At the vdW-DF3-opt1 level, Mo₂Ru₃Si₃Ge₂ (space group P2/m) shows a density of states within about 0.4 eV of the Fermi energy of 0.632 states/eV per atom.

At the TASK level, ZnAl2SnN4 (space group Pm) shows a computed largest energy gap near the Fermi level of 1.787 eV and a computed occupied-unoccupied gap of 1.787 eV.

According to LDA, a sulfur-on-oxygen substitution (site 2 of 3) in BaO₆Cl₂ (space group Fdd2) (1-in-24 replacement) (remark: doubtful: it includes the strain energy of another functional's geometry) has an energy of substitution of 2.55 eV.

At the PBEsol+D3 level, Ca₂SnSe₄ (space group Pbam) shows a computed direct band gap of 0.240 eV.

According to BEEF-vdW, a neutral vacancy on the molybdenum sublattice (next to 2 Mo and 6 W) in ordered W₀.₆₂₅Mo₀.₃₇₅ (space group Pmm2) (supercell size: 32 atoms) has a density of states within about 0.4 eV of the Fermi energy of 0.550 states/eV per atom.

At the PET-MAD-S 1.6 (machine-learned potential) level, a neutral vacancy on the palladium sublattice in CaY₂Pd (space group P4/mmm) (pure-element reservoirs, 32-atom supercell) shows a ΔEf of 2.32 eV.

At the HISS+SOC level, the ordered Rb₀.₅K₀.₅BiO₂ (100) surface (space group C2) (thickness t = 9.8 Å) shows a computed direct band gap of 3.505 eV.

At the r2SCAN level, a silicon-on-tin substitution in Ag₂Sn (space group C2/m) (1-in-12 replacement) shows a length of lattice vector a of 9.729 Å, a b of 4.224 Å, a lattice parameter c of 5.982 Å, an average distance from the dopant site to its 12 nearest neighbors of 2.988 Å and a lattice volume change on a per-atom basis of -1.209 %.